Simulation summary

Crystal, Symmetry, Case, Functional, Remark, Result
beta-silicon nitride, -, "La-on-Si substitution (La_Si), q = -1, La relaxed off-site to a vacancy–interstitial-like geometry, no electron–phonon scattering, defect density 1e20 cm⁻³", HSE06 (partly with r2SCAN force constants) + T-matrix and Boltzmann transport, the same calculation in r2SCAN missed its lab check on dopants that give free carriers; the defect's scattering is probably a little low; this method makes the pure crystal's conductivity far too high, mean phonon-defect scattering rate τ⁻¹ at a frequency of 2 THz 15 ns⁻¹; mean phonon-defect scattering rate τ⁻¹ at a frequency of 3 THz 120 ns⁻¹; mean phonon-defect scattering rate τ⁻¹ at a frequency of 4 THz 63 ns⁻¹; mean phonon-defect scattering rate τ⁻¹ at a frequency of 6 THz 180 ns⁻¹; mean phonon-defect scattering rate τ⁻¹ at a frequency of 8 THz 240 ns⁻¹; mean phonon-defect scattering rate τ⁻¹ at a frequency of 12 THz 200 ns⁻¹
aluminum arsenide (AlAs), -, "W-on-Al substitution (W_Al), charge state +1, 2 unpaired electrons, free-carrier scattering neglected, defect concentration 1 × 10²⁰ cm⁻³", HSE06 (partly with r2SCAN force constants) + T-matrix and Boltzmann transport, the same calculation in r2SCAN missed its lab check on dopants that give free carriers; the defect's scattering is probably a little low; leaves out scattering by the defect's spin or reorientation, mean phonon-defect scattering rate τ⁻¹ at a frequency of 0.5 THz 0.083 ns⁻¹; mean phonon-defect scattering rate τ⁻¹ at a frequency of 1 THz 2.0 ns⁻¹; mean phonon-defect scattering rate τ⁻¹ at a frequency of 1.5 THz 26 ns⁻¹; mean phonon-defect scattering rate τ⁻¹ at a frequency of 2 THz 200 ns⁻¹; mean phonon-defect scattering rate τ⁻¹ at a frequency of 3 THz 61 ns⁻¹; mean phonon-defect scattering rate τ⁻¹ at a frequency of 4 THz 55 ns⁻¹
α-Al2O3, R-3c, "Pt on Al's site, charge +1, no free-carrier scattering, 1e20 defects/cm³", r2SCAN + T-matrix and Boltzmann transport, this method missed its lab check on dopants that give free carriers; the defect's scattering is probably a little low, mean phonon-defect scattering rate τ⁻¹ at a frequency of 2 THz 4.0 ns⁻¹; mean phonon-defect scattering rate τ⁻¹ at a frequency of 3 THz 34 ns⁻¹; mean phonon-defect scattering rate τ⁻¹ at a frequency of 4 THz 230 ns⁻¹; mean phonon-defect scattering rate τ⁻¹ at a frequency of 6 THz 210 ns⁻¹; mean phonon-defect scattering rate τ⁻¹ at a frequency of 8 THz 120 ns⁻¹; mean phonon-defect scattering rate τ⁻¹ at a frequency of 12 THz 120 ns⁻¹
aluminum nitride (AlN), -, "interstitial O atom (O_i), defect charge -2, concentration 1e20 cm⁻³, carrier-phonon scattering not included", r2SCAN + T-matrix and Boltzmann transport, this method missed its lab check on dopants that give free carriers; the defect's scattering is probably a little low, mean phonon-defect scattering rate τ⁻¹ at a frequency of 2 THz 2.4 ns⁻¹; mean phonon-defect scattering rate τ⁻¹ at a frequency of 3 THz 17 ns⁻¹; mean phonon-defect scattering rate τ⁻¹ at a frequency of 4 THz 110 ns⁻¹; mean phonon-defect scattering rate τ⁻¹ at a frequency of 6 THz 190 ns⁻¹; mean phonon-defect scattering rate τ⁻¹ at a frequency of 8 THz 150 ns⁻¹; mean phonon-defect scattering rate τ⁻¹ at a frequency of 12 THz 150 ns⁻¹
monoclinic hafnium oxide, -, "oxygen monovacancy (V_O), fourfold-coordinated O site, +2 charge state, free-carrier scattering neglected, defect concentration 1×10²⁰ cm⁻³", PBEsol (partly with r2SCAN force constants) + T-matrix and Boltzmann transport, the same calculation in r2SCAN missed its lab check on dopants that give free carriers; the defect's scattering is probably a little low; the host's anharmonic force constants fit less well than usual; a lower structure may have been missed; this charge state may not be the stable one, mean phonon-defect scattering rate τ⁻¹ at a frequency of 1.5 THz 4.9 ns⁻¹; mean phonon-defect scattering rate τ⁻¹ at a frequency of 2 THz 25 ns⁻¹; mean phonon-defect scattering rate τ⁻¹ at a frequency of 3 THz 84 ns⁻¹; mean phonon-defect scattering rate τ⁻¹ at a frequency of 4 THz 78 ns⁻¹; mean phonon-defect scattering rate τ⁻¹ at a frequency of 6 THz 80 ns⁻¹; mean phonon-defect scattering rate τ⁻¹ at a frequency of 8 THz 130 ns⁻¹
zinc-blende silicon carbide, -, "interstitial Ti atom (Ti_i), defect charge +4, concentration 1e20 cm⁻³, carrier-phonon scattering not included", PBEsol (partly with r2SCAN force constants) + T-matrix and Boltzmann transport, "the same calculation in r2SCAN missed its lab check on dopants that give free carriers; the defect's scattering is probably a little low; from a small supercell, whose images affect the defect strongly", mean phonon-defect scattering rate τ⁻¹ at a frequency of 2 THz 0.39 ns⁻¹; mean phonon-defect scattering rate τ⁻¹ at a frequency of 3 THz 2.4 ns⁻¹; mean phonon-defect scattering rate τ⁻¹ at a frequency of 4 THz 9.5 ns⁻¹; mean phonon-defect scattering rate τ⁻¹ at a frequency of 6 THz 81 ns⁻¹; mean phonon-defect scattering rate τ⁻¹ at a frequency of 8 THz 240 ns⁻¹; mean phonon-defect scattering rate τ⁻¹ at a frequency of 12 THz 220 ns⁻¹
BN, F-43m, "Cl on N's site, charge +1, 1 unpaired electron, no free-carrier scattering, 1e20 defects/cm³", r2SCAN + T-matrix and Boltzmann transport, this method missed its lab check on dopants that give free carriers; the defect's scattering is probably a little low; leaves out scattering by the defect's spin or reorientation, mean phonon-defect scattering rate τ⁻¹ at a frequency of 3 THz 0.15 ns⁻¹; mean phonon-defect scattering rate τ⁻¹ at a frequency of 4 THz 0.52 ns⁻¹; mean phonon-defect scattering rate τ⁻¹ at a frequency of 6 THz 3.6 ns⁻¹; mean phonon-defect scattering rate τ⁻¹ at a frequency of 8 THz 21 ns⁻¹; mean phonon-defect scattering rate τ⁻¹ at a frequency of 12 THz 230 ns⁻¹; mean phonon-defect scattering rate τ⁻¹ at a frequency of 16 THz 140 ns⁻¹
gallium arsenide (GaAs), -, "Ru-on-Ga substitution (Ru_Ga), defect charge +1, concentration 1e20 cm⁻³, carrier-phonon scattering not included", PBEsol (partly with r2SCAN force constants) + T-matrix and Boltzmann transport, "the same calculation in r2SCAN missed its lab check on dopants that give free carriers; the defect's scattering is probably a little low; from a small supercell, whose images affect the defect strongly", mean phonon-defect scattering rate τ⁻¹ at a frequency of 0.5 THz 0.013 ns⁻¹; mean phonon-defect scattering rate τ⁻¹ at a frequency of 1 THz 0.23 ns⁻¹; mean phonon-defect scattering rate τ⁻¹ at a frequency of 1.5 THz 2.8 ns⁻¹; mean phonon-defect scattering rate τ⁻¹ at a frequency of 2 THz 15 ns⁻¹; mean phonon-defect scattering rate τ⁻¹ at a frequency of 3 THz 36 ns⁻¹; mean phonon-defect scattering rate τ⁻¹ at a frequency of 4 THz 14 ns⁻¹
beta-gallium oxide, -, "N-on-O substitution (N_O), 3-coordinated O site shared by two Ga tetrahedra, net charge -1, phonon–carrier scattering omitted, N_defect = 1×10^20 cm^-3", r2SCAN + T-matrix and Boltzmann transport, this method missed its lab check on dopants that give free carriers; the defect's scattering is probably a little low; the longest shear waves are probably too slow, mean phonon-defect scattering rate τ⁻¹ at a frequency of 1 THz 0.038 ns⁻¹
indium arsenide (InAs), -, "B-on-In substitution (B_In), charge q = 0, n_def = 1×10²⁰ cm⁻³", r2SCAN + T-matrix and Boltzmann transport, this method missed its lab check; the host's gap nearly or wholly closes in this functional, mean phonon-defect scattering rate τ⁻¹ at a frequency of 0.5 THz 0.13 ns⁻¹; mean phonon-defect scattering rate τ⁻¹ at a frequency of 1 THz 3.7 ns⁻¹; mean phonon-defect scattering rate τ⁻¹ at a frequency of 1.5 THz 35 ns⁻¹; mean phonon-defect scattering rate τ⁻¹ at a frequency of 2 THz 70 ns⁻¹
rutile germanium dioxide, -, "In-on-Ge substitution (In_Ge), defect charge -1, concentration 1e20 cm⁻³, carrier-phonon scattering not included", HSE06 (partly with r2SCAN force constants) + T-matrix and Boltzmann transport, the same calculation in r2SCAN missed its lab check on dopants that give free carriers; the defect's scattering is probably a little low, mean phonon-defect scattering rate τ⁻¹ at a frequency of 1.5 THz 0.34 ns⁻¹; mean phonon-defect scattering rate τ⁻¹ at a frequency of 2 THz 1.3 ns⁻¹; mean phonon-defect scattering rate τ⁻¹ at a frequency of 3 THz 41 ns⁻¹; mean phonon-defect scattering rate τ⁻¹ at a frequency of 4 THz 86 ns⁻¹; mean phonon-defect scattering rate τ⁻¹ at a frequency of 6 THz 70 ns⁻¹; mean phonon-defect scattering rate τ⁻¹ at a frequency of 8 THz 87 ns⁻¹
rutile tin dioxide, P4_2/mnm, "Li-on-Sn substitution (Li_Sn), defect charge -3, concentration 1e20 cm⁻³, carrier-phonon scattering not included", r2SCAN + T-matrix and Boltzmann transport, this method missed its lab check on dopants that give free carriers; the defect's scattering is probably a little low, mean phonon-defect scattering rate τ⁻¹ at a frequency of 1.5 THz 2.8 ns⁻¹; mean phonon-defect scattering rate τ⁻¹ at a frequency of 2 THz 9.5 ns⁻¹; mean phonon-defect scattering rate τ⁻¹ at a frequency of 3 THz 73 ns⁻¹; mean phonon-defect scattering rate τ⁻¹ at a frequency of 4 THz 94 ns⁻¹; mean phonon-defect scattering rate τ⁻¹ at a frequency of 6 THz 150 ns⁻¹; mean phonon-defect scattering rate τ⁻¹ at a frequency of 8 THz 120 ns⁻¹